DFT results

compound & space group & system & functional & remark & result \\
\hline
the gas-phase ion-pair formation e⁻ + Ru(cod)(CO)2 → Ru(cod)(CO)⁻ + CO⁺ + e⁻ & - & cod: 1,5-cyclooctadiene & PBE0-D3(BJ)//ωB97X-D3(BJ) & not checked against measurements & thermochemical onset at 0 K 14.98 eV \\
bare (0001)-oriented ruthenium surface & - & surface Ru atom (bonded to 9 Ru, and to In of the adsorbate; level with the adsorbate-free surface's top heavy atom; one of 3 alike) beside the adsorbed product of the step InMe3 → InMe2* + Me*, areal coverage of 0.99 per square nanometer & PBEsol ΔSCF on r2SCAN+rVV10 geometries & its lab check passed, but had no case like this; the product may have lower forms & binding energy of the Ru 3d5/2 photoemission line (zero at the Fermi level, calibrated using one measured line) 279.68 eV; ΔEB(Ru 3d5/2) relative to the substrate line -0.31 eV \\
C-type La₂O₃ & - & Ge at the La position, 8a site, 6-fold coordinated by O, average neighbour distance 2.45 Å, with elemental reservoirs & r2SCAN with HSE06 band edges & not checked against measurements & formation energy ΔEf with the Fermi level at the center of the bandgap 6.08 eV; energetically most favorable charge state, Fermi level halfway between VBM and CBM 1 e \\
gas-phase silyl group transfer between NbF₅ and Si₂H₆ producing Nb(SiH₃)F₄ and SiH₃F & - & - & CCSD(T)//ωB97X-D3(BJ) & not checked against measurements & reaction enthalpy ΔHr (298 K) 26.6 kJ mol⁻¹ \\
methylated a-SiO₂ representing SiOCH, with surface densities of 2.8 nm⁻² for Si-CH₃ and 1.4 nm⁻² for OH & - & reaction O-H* + Ru(dmpd)2 → O-Ru(dmpd)* + Hdmpd (Ru(dmpd)2 = bis(2,4-dimethylpentadienyl)ruthenium) at a full inhibitor layer of acetic acid (bound by AcOH + OH* → C2H3O2* + H2O; 0.7 per nm²), A = 1.45 nm² per cell & rev-vdW-DF2//r2SCAN+rVV10 & not checked against measurements; one patch of a glass that a learned potential made; the slab may have a lower form & reaction energy before product desorption, relative to the separated reactants 1.70 eV; reaction energy from the separated reactants to the separated products 1.61 eV \\
β-Si3N4 & P63/m & interstitial Ti, charge +1, spin 3/2, about S6 symmetry, nucleus: N with 3 Si at 1.71 to 1.73 Å, 4.46 Å from the atom with the most spin, mean of 6 alike & r2SCAN on HSE06 geometries & - & CQ(¹⁴N) -2.36 MHz; spin-up minus spin-down electron count in the atom's Voronoi cell 0.003 electrons \\
a Ge dangling bond (backed by three Ge) with added H near the interface of Al2O3 on Ge(001) & - & 0.3 Å into the Ge from interface 1, the upper (001) face of Ge against Al2O3 & HISS & one site in one model; includes a wider rearrangement of the stack; a lower structure may be missing; not checked against measurements & passivation energy relative to H₂ molecules (negative if exothermic) with the Fermi level at Ge midgap 0.72 eV \\
bare Si(100), with buckled dimers (p(2×2)) & - & reaction SiHCl3 → SiHCl2* + Cl*, 1.18 nm² cell & HSE06-D3(BJ)//r2SCAN+rVV10 & not checked against measurements & reaction energy before product desorption, relative to the separated reactants -2.66 eV \\
rutile TiO2 with 4 interstitial H and 1 Ti vacancy in 16 formula units & - & lowest-energy arrangement identified, zero stress, space group C2/m & r2SCAN+rVV10 & not checked against measurements & fractional contribution of oxygen to the valence band edge 0.96; fraction of Ti character at the bottom of the conduction band 0.96 \\
CH₃NH₂ adsorbed on Si-terminated PtSi(011) (axes b < a < c) & - & - & rev-vdW-DF2 & this method missed its lab check on binding energies & harmonic Gibbs free energy of adsorption at 10 Pa and 200 °C -0.22 eV; harmonic Gibbs free energy of adsorption at 10 Pa and 300 °C 0.02 eV; harmonic Gibbs free energy of adsorption at 10 Pa and 400 °C 0.27 eV \\
gas-phase reaction PH3 + HF → PH2F + H2 & - & - & transition-state theory on r2SCAN-D4//PBE0-D3(BJ) & not checked against measurements; the barrier from the reactants' complex may be much higher & log10 of the pseudo-first-order rate coefficient (s⁻¹) at 200 °C under 100 Pa of the co-reactant -22.5; log10 of the pseudo-first-order rate coefficient (s⁻¹) at 300 °C under 100 Pa of the co-reactant -17.8; log10 of the pseudo-first-order rate coefficient (s⁻¹) at 400 °C under 100 Pa of the co-reactant -14.5 \\
sinoite (Si₂N₂O) & - & P at the Si position, charge 0, spin 1/2, about C1 symmetry, nucleus: Si with 1 O at 1.63 Å and 3 N at 1.71 to 1.72 Å, 2.98 Å from the atom with the most spin & DFT-HSE06 & this charge is never the stable one & spin-up minus spin-down electron count in the atom's Voronoi cell 0.012 electrons; site-projected net spin of s character (PAW sphere) -0.001 electrons; net p-electron spin within the atom's projector augmented-wave sphere 0.002 electrons; d-orbital spin population in the atom's PAW sphere 0.004 electrons \\
amorphous In-Ga-Zn oxide (In:Ga:Zn = 5:1:6) & - & Zn atom (bonded to 4 O; to 5 O without the defect; 3.99 Å from the defect) at interstitial H (charge -1; as H on metal; nearest metals Zn at 1.9 Å, In at 2.0 Å, In at 2.2 Å, Zn at 3.2 Å and Ga at 3.3 Å) & DFT-r2SCAN & not checked against measurements; a learned potential made the glass; usually not the lowest form at this charge; without the cell's charged background, about 0.2 eV higher per unit of positive charge; with the core hole its sign may differ & initial-state ΔBE(Zn 1s) vs. the Zn mean in the defect-free film -0.02 eV; initial-state Zn 1s core-level binding energy shift relative to the same atom in the defect-free structure -0.14 eV \\
gas-phase dissociative ionization e⁻ + Si(nPr)Cl3 → Si(nPr)Cl2 + Cl⁺ + 2 e⁻ & - & - & PBE0-D3(BJ)//ωB97X-D3(BJ) & not checked against measurements & thermochemical onset at 0 K 17.66 eV \\
vacuum-separated ZrO₂ (100) slab containing 8 cation layers and constructed from the monoclinic structure (space group P21/c) & - & clean surface & PBEsol on r2SCAN+rVV10 geometries & not checked against measurements & E_surf (mean of both faces) 1.6 J/m2; energy with respect to the bulk monoclinic (P21/c) phase 345.4 meV per cation; absolute vacuum-level difference between the two surfaces 0.00 eV \\
AlN(10-10), with one F on each top Al and one H on each top N, after adsorbing 1.1 HF per nm² & - & removal of one surface atom as AlF3(g), surface area of 0.93 nm² per cell & rev-vdW-DF2//r2SCAN+rVV10 & not checked against measurements; an upper bound & lowest-energy removal cost among the sites examined, any ligands taken off the surface 3.79 eV \\